DFT results

ωB97M-V/SMD//B3LYP-D4 predicts that the 2nd intermediate of Al-Sb scission in AlSb wet etching (etchant HF, water solvent, cluster model Al(OH)₂(H₂O)-SbH₂) (3 further explicit waters, etchant at 1 mol/L, a path on which the metal first binds the new group; at this point: with the bond broken and a new group other than water on the metal) has an Al-F Wiberg bond order (new bond) of 0.48.